DFT results

monoclinic Ba2Ca2Bi3 in C2/m by HSE06 => theoretical energy gap 0.86 eV
Ce5Cm3N8 in R-3m by r2SCAN => theoretical energy gap 0.00 eV
tetragonal Y2Ir3CuGa4 in P-4m2 by r2SCAN => theoretical energy gap 0.00 eV
cubic Ra2NiTaO6 in Fm-3m by HSE06 => theoretical energy gap 0.00 eV
SrZnBiF in P4/nmm by HSE06 => theoretical energy gap 0.46 eV
tetragonal K2NaMoO3F3 in P4_2nm by HSE06 => theoretical energy gap 4.65 eV
monoclinic BaCuSnSe3 in P2_1/m by HSE06 => theoretical energy gap 0.00 eV
Li2TeO3 in C2/c by HSE06 => theoretical energy gap 4.75 eV
cubic RuRhCuGe in F-43m by HSE06 => theoretical energy gap 0.00 eV
tetragonal Hf2Fe5SiB2 in P4/mbm by HSE06 => theoretical energy gap 0.00 eV
monoclinic FePd6Cu2 in C2/m by HSE06 => theoretical energy gap 0.00 eV
cubic Cr4GeS8 in F-43m by HSE06 => theoretical energy gap 0.84 eV
LiCe2I6 in P-1 by HSE06 => theoretical energy gap 0.79 eV
trigonal LiGeSbTe3 in P3m1 by HSE06 => theoretical energy gap 1.07 eV
orthorhombic CaMgPt2Ga4 in Amm2 by r2SCAN => theoretical energy gap 0.00 eV
K2Na2Sm4Nb2O13 in C2/c by HSE06 (remark: 4f levels left out) => theoretical energy gap 5.53 eV